DFT results

Calculations on CdSn2ZnO4 (space group P4mm) with rev-vdW-DF2 yield an a-axis lattice constant of 4.007 Å, a unit-cell edge length c of 8.513 Å, a mass per unit volume of 5.822 g/cc and a mean nearest-neighbour distance of 2.174 Å.